Q: What does DFT-r2SCAN give for AuCs6O2Cl in P-6m2?
A: The density is 4.76 g/cm³, the decomposition energy (negative if stable) is 7 meV/atom and the cohesion energy is 2.66 eV per atom.

Q: What does r2SCAN+rVV10 give for BeHF in Cmce?
A: The volume is 10.3 Å³ per atom.

Q: What does DFT-r2SCAN give for Ni2Ta5Ge3 in P2_1/m?
A: The magnetization M is 0.00 μB per atom.

Task: estimate the PBEsol with Hubbard-I f levels result for cubic perovskite YbCsF3.
Answer: calculated band gap in the Hubbard-I approximation (zero or set by a 4f level) 3.2 eV

Task: estimate the DFT-r2SCAN result for MnNbO3 in Im-3.
Answer: E_f -2.31 eV per atom

Q: What does DFT-PBE give for wolframite-type MgWO4 in P2/c (no spin)?
A: The E_f is -2.43 eV per atom.
As measured, MgWO4 (P2/c) has a formation enthalpy of -366.3 kcal/mol, or -2.647 eV/atom (298 K).

Q: What does DFT-r2SCAN give for ZnCu2O4 in I4_1/a?
A: The magnetization M is 0.00 μB per atom.

Q: What does DFT-r2SCAN give for Zr3P in Pnma?
A: The volume is 19.9 Å³ per atom.

Q: What does DFT-r2SCAN give for Ni3Sr2 in P-3m1?
A: The largest atom-resolved magnetic moment is 0.42 μ_B, the magnetization is 0.06 T, the magnitude of the spin polarization at the Fermi level is 35 % and the energy gain of the FM state over the most stable alternative spin configuration is 3.3 meV per magnetic atom.

Task: estimate the DFT-r2SCAN result for InCu2Ti2 in I4/mmm.
Answer: magnetization M 0.00 μB per atom

Task: estimate the r2SCAN+rVV10 result for CoCuSe2Br4 in Fdd2.
Answer: volume 23.9 Å³ per atom

Task: estimate the DFT-r2SCAN result for BiSr2I in R-3m.
Answer: magnetization M 0.00 μB per atom